First-principles data

When an O atom (bonded to 3 Ga at 1.85 to 1.86 Å) in amorphous InGaZnO4 of low density (5.24 g/cm³) (defect-free, quenched sample 3) is calculated with r²SCAN with semicore states (remark: such values missed their lab check; a learned potential made the glass), the C_Q (e²qQ/h) of ¹⁷O is 5.37 MHz.